MnFe14Ga (Cmmm) by r2SCAN => V/N 12 Å³ per atom